DFT results

Calculations on the aqueous oxidation of the Ge-Ge bond of GeH2(GeH3)-GeH3 (a cluster model of germanium) by peracetic acid with HF (3 more explicit waters, c(etchant) = 1 mol/L, etchant preassembled, oxidation in one step) with ωB97M-V/SMD//B3LYP-D4 (remark: this method missed its lab check; B3LYP-D4 and ωB97M-V disagree, so the saddle may be misplaced; probably too high, as this functional overestimates saddles with a long O-O bond; ωB97M-V's barriers for Ge and SiGe are far above those from measured etch rates) yield an overall free-energy barrier ΔG‡ (25 °C, largest climb from the reactants or any earlier minimum) of 154.8 kJ/mol and a log10 of the reaction rate per bond in 1/s from the Eyring equation at 25 °C with the preassociated etchant complex at 1 M of -14.3.
Calculations on copper hopping between interstitial positions in MgO (path: the lowest for long-range travel, charge +1) with r²SCAN (remark: not checked against measurements) yield a lowest principal component of the activation elastic dipole tensor, transition state minus the orientation average of the ground state (positive if the crystal expands) of -11.8 eV, a middle eigenvalue of ΔP = P_saddle − ⟨P_ground state⟩, with ⟨ ⟩ the average over orientations (positive for lattice expansion) of 3.1 eV and a ΔP_max, largest principal elastic dipole of the transition state after subtracting the orientation-averaged ground-state dipole (positive for dilatation of the crystal) of 12.3 eV.
Calculations on the gas-phase abstraction Ru(acac)2(CO)2 + H → Ru(CH3C(O)CHC(CH2)O)(acac)(CO)2 + H2 (acac: acetylacetonate) with r²SCAN-D4//ωB97X-D3(BJ) (remark: the same calculation in ωB97M-V missed its lab check on activation energies) yield an activation enthalpy at 298 K relative to the separated reactants on the doublet surface of -2.3 kJ/mol.
With optB88-vdW//rev-vdW-DF2, we obtain for the reaction O2* → 2 O* on Ru/Si-terminated CsCl-type RuSi(110) (remark: not checked against measurements) a Δ_rE for separately adsorbed species of -3.77 eV.
With a mean-field microkinetic model on rev-vdW-DF2 (worse than guessing on published processes), we obtain for thermal ALD of Mo on Mo(110) from Mo(C6H6)(CO)3, then NH3, then H2 (doses: 10 Pa for 2 s then 100 Pa for 10 s then 100 Pa for 10 s, with 5 s purges) (remark: this model missed its lab check; the model has no sink for the precursor's carbon, so any that stays limits growth; no growth of Mo, with solid MoC favoured; that may be false, as this functional puts deposition too far uphill; the lack of growth may be false, as a ligand can't leave in the model) a net areal density of Mo atoms added per cycle at 100 °C of 0.00 atoms/nm².
Calculations on (Zn, Hf)-codoped w-AlN with Zn on 16.7% and Hf on 16.7% of cation sites ((0001) film, biaxial strain ε = +2%, one quasi-random cation arrangement in an Al₃₂Zn₈Hf₈N₄₈ cell) with r²SCAN+rVV10 (remark: not checked against measurements) yield an open-circuit longitudinal sound velocity along the c axis of 7.29 km/s.
With HSE06, we obtain for the tungsten–vacancy complex (W_In–V_Ga) in InGaZnO₄ in P2/m, no. 10 (Ga and Zn ordered in rows, charge +1, spin 1/2, on the In site with 6 O at a mean 2.19 Å, about C1 symmetry, nucleus: In with 6 O at 2.14 to 2.21 Å, 4.85 Å from the atom with the most spin) (remark: not fully relaxed; the isotropic part lacks core polarization) a smallest-magnitude principal value of the ¹¹⁵In hyperfine tensor of -1.16 MHz, an intermediate-magnitude principal value of the ¹¹⁵In hyperfine tensor of -1.51 MHz and a largest-magnitude principal component of the indium-115 hyperfine interaction of -1.58 MHz.
With ωB97M-V/SMD//B3LYP-D4, we obtain for the second intermediate in the aqueous cleavage of the Zr-O bond of Zr(OH)3-OSi(OH)3 (a cluster model of a silicate of Zr) by HF2⁻ (3 further explicit waters, etchant at 1 mol/L, a path on which the metal first binds the new group; at this point: with the bond whole and a new group other than water on the metal) a Wiberg bond index of the Zr–O bond to the leaving group of 0.69, an IAO net charge q(Zr) of the central atom of 1.77 e and an IAO charge on the leaving O of -0.98 e.
With LAK on r²SCAN geometries, we obtain for an O atom (neighbours Ga at 1.80 Å (which has 4 O), In at 2.16 Å (5 O), In at 2.18 Å (6 O); 3.27 Å from the defect) at an O vacancy (charge +1; the missing O was bonded to 3 In and 1 Zn; nearest metals Zn at 1.9 Å, In at 2.1 Å, In at 2.2 Å, In at 2.8 Å and Zn at 3.0 Å) in amorphous 5:1:3 indium-gallium-zinc oxide (remark: a learned potential made the glass; it may ionize in a larger cell; this form is never the stable one in HSE06) a s-like net spin within the atom's PAW radius of 0.007 electrons and an atomic p spin population (PAW sphere) of 0.038 electrons.
Calculations on a rhenium-for-hafnium substitution in monoclinic HfO₂ in P2₁/c, no. 14 (total magnetic moment 2 μB for q = -1 and 3 μB for q = -2) with DD-r²SCAN (remark: a lower electronic state was found; one charge is never the lowest (negative U); the spin is unsure; such values missed their lab check) yield a vertical absorption energy for exciting an electron from the defect at charge -2 to the conduction band of 3.28 eV.
Calculations on a Zn atom (bonded to 4 O; 3.95 Å from the defect) at an O vacancy holding two H (charge 0; as two H on metals; the missing O was bonded to 1 In and 3 Zn; nearest metals Zn at 2.1 Å, Zn at 2.1 Å, Zn at 2.3 Å, In at 2.3 Å and Zn at 3.2 Å) in amorphous In-Zn oxide (In:Zn = 1:3) with r²SCAN (remark: not checked against measurements; a learned potential made the glass; with the core hole its sign may differ) yield a Zn 1s binding energy shift in the initial-state approximation, relative to the Zn mean in the pristine film of 0.01 eV and an initial-state Zn 1s core-level shift (CLS) from the same atom's binding energy in the pristine structure of 0.18 eV.
With DD-PBE0 + transition-state theory with r²SCAN prefactors, we obtain for hydrogen interstitial defect in a-In-Zn-O, In/Zn = 1/5 (model 1 (150 atoms/cell)) (remark: a learned potential made the glass; the activation energy is too high, to judge by measurements) a lg(D / cm² s⁻¹) at 100 °C for q = +1 of -18.0, a lg(D / cm² s⁻¹) at 200 °C for q = +1 of -14.3, a lg(D / cm² s⁻¹) at 300 °C for q = +1 of -12.0 and a lg(D / cm² s⁻¹) at 400 °C for q = +1 of -10.3.
With r²SCAN-D4//PBE0-D3(BJ), we obtain for the gas-phase reaction Sn(iBu)Cl3 → SnHCl3 + Me2C=CH2 (remark: not checked against measurements) a ΔH‡ (298 K), one step of 240.4 kJ/mol.
Calculations on the isolated neutral Re–Au diatomic system (lowest-energy state found, with respect to the isolated atoms) with scalar-relativistic LDA (remark: not checked against measurements; lacks spin-orbit coupling, which matters here) yield an interaction energy at a separation of 1.1 Å of 194.1 eV, an interaction energy at a separation of 1.2 Å of 120.6 eV, an interaction energy at a separation of 1.3 Å of 75.36 eV, an interaction energy at a separation of 1.4 Å of 46.93 eV, an interaction energy at a separation of 1.5 Å of 29.11 eV and an interaction energy at a separation of 1.6 Å of 17.85 eV.
Calculations on zinc blende Al0.83Sc0.17N with Y on 8.33% of the cation sites (stress-free, one quasi-random Al36Sc8Y4N48 cell) with HSE06 on r²SCAN+rVV10 geometries (remark: this method missed its lab check) yield a computed energy gap (counting any defect levels) of 4.05 eV.
With scalar-relativistic CCSD(T), we obtain for the isolated neutral Na–Ga diatomic system (lowest-energy state found, with respect to the isolated atoms) (remark: not checked against measurements) an interaction energy at a separation of 1.6 Å of 5.769 eV, an interaction energy at a separation of 1.8 Å of 3.050 eV, an interaction energy at a separation of 2 Å of 1.494 eV, an interaction energy at a separation of 2.2 Å of 0.492 eV, an interaction energy at a separation of 2.4 Å of -0.056 eV and an interaction energy at a separation of 2.6 Å of -0.471 eV.
With r²SCAN+rVV10//rev-vdW-DF2, we obtain for the reaction NbCp(CO)4* + H* → Nb(CO)4* + CpH* on Si-terminated NbSi2(10-12) (remark: the same calculation in rev-vdW-DF2 missed its lab check; the saddle is only one stage's, and another may be higher; the barrier may be far too high, as the path may not begin at the reactant's lowest pose; DFT didn't follow the whole path) an activation energy E_a (reference: reactants adsorbed separately) of 2.15 eV.
With LDA, we obtain for Hf₀.₅Zr₀.₅O₂:Sn (polar orthorhombic, Pca2_1) with Sn on 6.25% of cation sites and 1.56% of O sites vacant, the vacancies uncompensated (zero pressure, one Hf₁₅Zr₁₅Sn₂O₆₃ SQS) (remark: not checked against measurements) a B_VRH of 212 GPa and a G_VRH of 107 GPa.
Calculations on the reaction [C4H12NSi]* + Ru(acac)2(CO)2 → [C4H12NSi]Ru(acac)2(CO)* + CO (Ru(acac)2(CO)2 = bis(acetylacetonato)dicarbonylruthenium) at a full inhibitor layer of bis(dimethylamino)dimethylsilane (bound by SiMe2(NMe2)2 + H* → SiC4H12N* + C2H7N; 2.1 per nm²), less one molecule per cell, on amorphous SiO₂ with 4.1×10¹⁴ OH/cm² (surface cell area 1.45 nm², p = 10 Pa) with transition-state theory on optB88-vdW//r²SCAN+rVV10 (remark: not checked against measurements; one patch of a glass that a learned potential made; the reference layer relaxed to a lower form; the slab has a lower form; with estimated vibrations) yield a log10(k/s⁻¹) from the adsorbed state at 250 °C of -11.5.
With PBE0-D3(BJ), we obtain for the gas-phase reaction Ga(iPrCp)3 → Ga(iPrCp)2 + iPrCp (remark: not checked against measurements; a species has a lower, rearranged form) a bond dissociation energy at 298 K (as an enthalpy) of 252.2 kJ/mol and a reaction entropy at 298 K and 1 bar of 245 J/(mol K).
Calculations on the gas-phase reaction Si(nPr)(OMe)3 → Si(OMe)3 + nPr with a collision-limit estimate on r²SCAN-D4//PBE0-D3(BJ) (remark: not checked against measurements) yield an upper bound on log10(k∞/s⁻¹) at 200 °C of -18.9, an upper bound on log10(k∞/s⁻¹) at 300 °C of -12.1 and an upper bound on log10(k∞/s⁻¹) at 400 °C of -7.2.
Calculations on gaseous WF6(NHMe2)⁺ (doublet, in loosely held pieces, cation of: (dimethylamine)hexafluorotungsten) with ωB97X-D3(BJ) yield a shortest W–F interatomic distance of 1.816 Å and a W–N distance of 4.352 Å.
With r²SCAN+rVV10//rev-vdW-DF2, we obtain for the reaction AlCpCl* → AlCl* + (Cp)* on Al/Ir-terminated IrAl(110) (remark: the same calculation in rev-vdW-DF2 missed its lab check) an E_TS − E_IS, with the adsorbed reactant as initial state of 0.56 eV.
With LDA, we obtain for monoclinic (P21/c) ZrO2 with La on 12.5% of the cation sites and compensating vacancies on 3.12% of the O sites, with the dopants filling adjacent cation planes in turn, normal to the polar phase's a axis (variable-cell relaxation to zero stress, Zr₂₈La₄O₆₂ supercell) a ⟨ε^S⟩, static relative permittivity of 20.8, a lowest principal static κ at fixed strain of 17.8, a second-largest principal static permittivity at constant strain of 21.7 and a largest principal static relative permittivity ε^S of 23.1.